Formula  System  Theory  Shortest Mn-Mn distance within the cluster [Å]  Shortest distance to a surface W atom [Å]  Net Bader charge on the cluster [e]  Net Hirshfeld spin moment on the cluster [μB]  Adhesion energy against the free cluster frozen in this shape (positive if bound) [eV]
supported Mn_6 cluster on bare WC(0001), W-terminated  energetically best arrangement flat on the substrate  r²SCAN+rVV10  2.74  2.65  0.77  8.8  14.61